Simulation summary

Compound, Space group, Case, Theory, Energy of substitution [eV]
AuF2, Cmce, "Cu substituting for Au, 1 in 8", rVV10, -2.00